DFT results

Compound; Symmetry; System; Functional; Remark; Result
HfZrO4 (HZO); Pc; Sc_Hf–Va_O pair, at an O site coordinated by 2 Hf and 1 Zr (mean distance 2.11 Å), magnetic moment 0 μB in charge state +1 and 1 μB in charge state 0; DD-r2SCAN; "the host also self-traps holes; such values missed their lab check"; "vertical emission energy for radiative hole capture at charge state 0 3.25 eV; vertical absorption energy for exciting a valence band electron to the defect at charge +1 5.54 eV"
monoclinic gallium oxide; -; S_O–Va_O pair, O sites: CN = 3 to Ga, d_avg = 1.91 Å, and CN = 4 to Ga, d_avg = 2.01 Å, M = 1 μB (q = +3), 0 μB (q = +2); HSE; "one charge is never the lowest (negative U); the same atoms are lower as another defect; the pair isn't bound at some charges; such energies were too low in their lab check"; photon energy of vertical emission on electron capture at charge +3, if radiative 2.35 eV
wurtzite GaN; P63mc; Zn on Ga's site next to a vacancy of Ga, net spin 3 μB at charge -1 and 2 μB at charge -2; HISS; "the spin is unsure; the pair isn't bound at some charges; such values missed their lab check"; "photon energy of vertical emission on electron capture at charge -1, if radiative 1.24 eV; vertical electron photoionization energy of the defect in charge state -2 2.64 eV; vertical emission energy for radiative hole capture at charge state -2 1.42 eV; vertical absorption energy for exciting a valence band electron to the defect at charge -1 2.82 eV"
4H-silicon carbide; -; O_C–Va_C pair, on a hexagonal C lattice site and a quasi-cubic C lattice site, respectively, total spin moment 0 μB in the +2 charge state and 1 μB in the +1 charge state; HSE; such energies were too low in their lab check; "photon energy of vertical emission on electron capture at charge +2, if radiative 1.27 eV; vertical electron photoionization energy of the defect in charge state +1 2.40 eV; vertical emission energy for radiative hole capture at charge state +1 0.74 eV; vertical absorption energy for exciting a valence band electron to the defect at charge +2 1.88 eV"